Calculated properties

| Compound | Functional | Remark | Work of separation [J m⁻²] |
|---|---|---|---|
| (314̄1) twin interface in Hf (hcp) | r2SCAN meta-GGA | not checked against measurements | 3.32 |
| the (50-53) twin boundary in WC-type TaN | DFT (PBEsol) | not checked against measurements; a lower structure may exist; the cut leaves faces that lie above the crystal's plain ones | 4.13 |
| Σ83 (735)[11-2] symmetric tilt grain boundary in rock-salt ZrN | DFT (PBEsol) | not checked against measurements | 3.05 |